{"compound": "spinel Co3Se4", "space_group": "Fd-3m", "method": "Boltzmann equation in r2SCAN", "share of the lattice thermal conductivity that is tunnelling between modes at 300 K by the Boltzmann equation in r2SCAN [%]": 1.93, "mean width of the phonons, as a share of their frequency, in r2SCAN at 300 K [%]": 0.4}
{"compound": "rhombohedral Mg₃VS₄", "space_group": "R-3m", "method": "Boltzmann equation in r2SCAN+rVV10", "share of the lattice thermal conductivity that is tunnelling between modes at 300 K by the Boltzmann equation in r2SCAN [%]": 3.78, "mean width of the phonons, as a share of their frequency, at 300 K by the Boltzmann equation in r2SCAN [%]": 1.10}
{"compound": "tetragonal MgGa₂SiAs₄", "space_group": "I-42m", "method": "Boltzmann equation in r2SCAN", "share of the lattice thermal conductivity that is tunnelling between modes at 300 K by the Boltzmann equation in r2SCAN [%]": 0.42, "ratio of the best direction's lattice thermal conductivity to the worst's at 300 K by the Boltzmann equation in r2SCAN": 1.04, "lattice thermal conductivity in its worst direction at 300 K by the Boltzmann equation in r2SCAN [W/(m K)]": 20.71, "mean width of the phonons, as a share of their frequency, at 300 K by the Boltzmann equation in r2SCAN [%]": 0.51, "mean lattice thermal conductivity at 300 K by the Boltzmann equation in r2SCAN [W/(m K)]": 21.20}
{"compound": "Zn2Ge2AsP3", "space_group": "C2", "method": "Boltzmann equation in r2SCAN", "share of the lattice thermal conductivity that is tunnelling between modes at 300 K by the Boltzmann equation in r2SCAN [%]": 0.31, "ratio of the lattice thermal conductivity in r2SCAN at 300 K in the best direction to that in the worst": 1.2, "lattice thermal conductivity in r2SCAN at 300 K in the worst direction [W/(m K)]": 25.76, "mean width of the phonons, as a share of their frequency, in r2SCAN at 300 K [%]": 0.7, "mean lattice thermal conductivity at 300 K by the Boltzmann equation in r2SCAN [W/(m K)]": 28.03}
{"compound": "NiAs-type AlAs", "method": "Boltzmann equation in r2SCAN", "share of the lattice thermal conductivity that is tunnelling between modes at 300 K by the Boltzmann equation in r2SCAN [%]": 5.53, "mean width of the phonons, as a share of their frequency, at 300 K by the Boltzmann equation in r2SCAN [%]": 4.62}
{"compound": "marcasite-type RuSb2", "space_group": "Pnnm", "method": "Boltzmann equation in r2SCAN", "share of the lattice thermal conductivity that is tunnelling between modes at 300 K by the Boltzmann equation in r2SCAN [%]": 0.23, "ratio of the best direction's lattice thermal conductivity to the worst's at 300 K by the Boltzmann equation in r2SCAN": 1.06, "lattice thermal conductivity in its worst direction at 300 K by the Boltzmann equation in r2SCAN [W/(m K)]": 23.23, "mean width of the phonons, as a share of their frequency, at 300 K by the Boltzmann equation in r2SCAN [%]": 0.29, "mean lattice thermal conductivity at 300 K by the Boltzmann equation in r2SCAN [W/(m K)]": 23.89}
{"compound": "trigonal Pt₂HfO₆", "space_group": "P-31m", "method": "Boltzmann equation in r2SCAN", "share of the lattice thermal conductivity that is tunnelling between modes at 300 K by the Boltzmann equation in r2SCAN [%]": 0.58, "ratio of the best direction's lattice thermal conductivity to the worst's at 300 K by the Boltzmann equation in r2SCAN": 1.52, "lattice thermal conductivity in its worst direction at 300 K by the Boltzmann equation in r2SCAN [W/(m K)]": 23.17, "mean width of the phonons, as a share of their frequency, at 300 K by the Boltzmann equation in r2SCAN [%]": 0.56, "mean lattice thermal conductivity at 300 K by the Boltzmann equation in r2SCAN [W/(m K)]": 31.22}
{"compound": "orthorhombic WO₃", "space_group": "Pbcm", "method": "Boltzmann equation in r2SCAN", "share of the lattice thermal conductivity that is tunnelling between modes at 300 K by the Boltzmann equation in r2SCAN [%]": 12.00, "ratio of the best direction's lattice thermal conductivity to the worst's at 300 K by the Boltzmann equation in r2SCAN": 1.68, "lattice thermal conductivity in its worst direction at 300 K by the Boltzmann equation in r2SCAN [W/(m K)]": 5.41, "mean width of the phonons, as a share of their frequency, at 300 K by the Boltzmann equation in r2SCAN [%]": 1.80, "mean lattice thermal conductivity at 300 K by the Boltzmann equation in r2SCAN [W/(m K)]": 6.99}